DFT results

Compound; Symmetry; System; Method; Remark; Result; experiment
2H-SnS2; -; antisite S on the Sn sublattice (S_Sn); r2SCAN+rVV10 with HSE06 band edges; further charges may be stable; "transition level above valence band (+1/0) 0.34 eV; transition level below conduction band (+1/0) 1.98 eV"; -
Pt2SnS6; C2/m; F on S's site, site 4i at 0.33 0 0.9; r2SCAN+rVV10 with HSE06 band edges; -; "transition level above valence band (+1/0) 0.95 eV; transition level below conduction band (+1/0) 0.98 eV; transition level above valence band (0/-1) 1.75 eV; transition level below conduction band (0/-1) 0.18 eV"; -
PtOF2; Pca2_1; Pt interstitial (Pt_i); HSE06; -; "transition level above valence band (+3/+2) 0.17 eV; transition level below conduction band (+3/+2) 2.24 eV"; -
bismuth copper sulfide (Bi4Cu4S9); Pnma; F dopant on a S site (F_S), 4c site (0.03, 0.25, 0.88); r2SCAN with HSE06 band edges; -; "transition level above valence band (+1/-1) 1.10 eV; transition level below conduction band (+1/-1) 0.45 eV"; -
CdInSbTe; R3m; antisite Cd on the In sublattice (Cd_In); r2SCAN+rVV10 with HSE06 band edges; -; "transition level above valence band (0/-1) 0.03 eV; transition level below conduction band (0/-1) 0.78 eV"; -
Ge7Si25; P1; Sb dopant on a Ge site (Sb_Ge), at (1.0, 0.99, 0.25), Wyckoff 1a; r2SCAN with HSE06 band edges; -; "transition level above valence band (+1/0) 1.04 eV; transition level below conduction band (+1/0) 0.03 eV"; -
10H-SiC; P3m1; B dopant on a Si site (B_Si), Wyck. 1b, frac. coords. 1/3 2/3 0.1; r2SCAN with HSE06 band edges; -; "transition level above valence band (0/-1) 0.65 eV; transition level below conduction band (0/-1) 2.26 eV"; "SiC (4H, P63mc): defect level above the valence band = 285 meV (for B, acceptor); SiC (6H, P63mc): defect level above the valence band = 350 meV (for B, shallow acceptor, Si site)"
zinc beryllium sulfide (Zn4BeS5); I-4m2; Al dopant on a Zn site (Al_Zn), Wyckoff position 4e at (0, 0, 0.2); r2SCAN with HSE06 band edges; further charges may be stable; "transition level above valence band (+1/-1) 3.61 eV; transition level below conduction band (+1/-1) 0.14 eV"; -
Ba2YHO3; P4/nmm; O vacancy, site 2c at 0.25 0.25 0.92; HSE06; -; "transition level above valence band (+2/+1) 2.95 eV; transition level below conduction band (+2/+1) 1.64 eV; transition level above valence band (+1/0) 3.50 eV; transition level below conduction band (+1/0) 1.09 eV; transition level above valence band (0/-1) 4.47 eV; transition level below conduction band (0/-1) 0.12 eV"; -
SrZrF6; Cmme; Tm on Sr's site; r2SCAN with HSE06 band edges; "further charges may be stable; 4f levels left out"; "transition level above valence band (+1/0) 6.62 eV; transition level below conduction band (+1/0) 2.10 eV"; -
BaMgAsF; P4/nmm; Al dopant on a Mg site (Al_Mg); HSE06; -; "transition level above valence band (+1/0) 2.17 eV; transition level below conduction band (+1/0) 0.03 eV"; -
orthorhombic La2TiO5; -; N dopant on an O site (N_O), 4c site (0.26, 0.25, 0.38); HSE06; -; "transition level above valence band (+3/+2) 1.71 eV; transition level below conduction band (+3/+2) 3.41 eV; transition level above valence band (0/-1) 2.02 eV; transition level below conduction band (0/-1) 3.10 eV"; -
potassium beryllium phosphide (K4BeP2); R-3m; C dopant on a P site (C_P); r2SCAN+rVV10 with HSE06 band edges; -; "transition level above valence band (0/-1) 1.83 eV; transition level below conduction band (0/-1) 0.06 eV"; -
rubidium lanthanum tungsten oxide (RbLaW2O8); C2/m; O vacancy (V_O), Wyck. 4i, x/a = 0.49, y/b = 0, z/c = 0.65; HSE06; -; "transition level above valence band (+2/+1) 3.08 eV; transition level below conduction band (+2/+1) 2.12 eV; transition level above valence band (+1/0) 3.35 eV; transition level below conduction band (+1/0) 1.85 eV; transition level above valence band (0/-1) 4.65 eV; transition level below conduction band (0/-1) 0.54 eV"; -
stannite Cu2HgGeS4; I-42m; Hg vacancy (V_Hg); r2SCAN with HSE06 band edges; further charges may be stable; "transition level above valence band (0/-1) 0.04 eV; transition level below conduction band (0/-1) 1.04 eV; transition level above valence band (-1/-2) 0.14 eV; transition level below conduction band (-1/-2) 0.94 eV"; -
sodium magnesium nickel hydride (Na2Mg2NiH6); Pnma; Ni vacancy (V_Ni); DD-RSH-CAM; further charges may be stable; "transition level above valence band (+2/+1) 0.06 eV; transition level below conduction band (+2/+1) 3.29 eV; transition level above valence band (+1/0) 0.94 eV; transition level below conduction band (+1/0) 2.41 eV; transition level above valence band (0/-2) 3.21 eV; transition level below conduction band (0/-2) 0.14 eV"; -
β-Ga2O3; C2/m; N on O's site next to Ti on Ga's site; r2SCAN; -; "transition level above valence band (+2/+1) 0.32 eV; transition level above valence band (+1/0) 0.97 eV"; -
Pb4O(BO3)(PO4); P2_1/c; N dopant on an O site (N_O), Wyckoff position 4e at (0.21, 0.72, 0.16); DD-RSH-CAM; -; "transition level above valence band (+3/0) 1.70 eV; transition level below conduction band (+3/0) 3.10 eV; transition level above valence band (0/-1) 1.86 eV; transition level below conduction band (0/-1) 2.95 eV"; -
ordered BeGeAs0.5P1.5; C2; Li dopant on a Be site (Li_Be); DD-RSH-CAM; -; "transition level above valence band (0/-1) 0.04 eV; transition level below conduction band (0/-1) 1.49 eV"; -
HgCdSeS; R3m; La on Hg's site; r2SCAN+rVV10 with HSE06 band edges; -; "transition level above valence band (+1/0) 0.69 eV; transition level below conduction band (+1/0) 0.01 eV"; -
Y5ScN6; C2/m; Zr on Sc's site; r2SCAN with HSE06 band edges; Its formation energy is below zero at every Fermi level, so either the crystal takes up this defect in bulk, or a competing phase that would limit it isn't listed; "transition level above valence band (+1/0) 1.07 eV; transition level below conduction band (+1/0) 0.00 eV"; -
InGaZnO4; P2/m; Ga vacancy, an ordered alloy; r2SCAN; "the host may rearrange around v_Ga(0); v_Ga can rearrange into a lower defect"; transition level above valence band (0/-3) 0.66 eV; -
Mg6GeO8; Fm-3m; O vacancy (V_O), Wyckoff position 24e at (0.23, 0, 0); HSE06; further charges may be stable; "transition level above valence band (+2/+1) 2.90 eV; transition level below conduction band (+2/+1) 3.28 eV; transition level above valence band (+1/0) 3.38 eV; transition level below conduction band (+1/0) 2.80 eV"; -
α-PbO; P4/nmm; interstitial Pb; HSE06; -; "transition level above valence band (+2/+1) 1.43 eV; transition level below conduction band (+2/+1) 0.53 eV; transition level above valence band (+1/0) 1.45 eV; transition level below conduction band (+1/0) 0.51 eV; transition level above valence band (0/-1) 1.81 eV; transition level below conduction band (0/-1) 0.15 eV"; -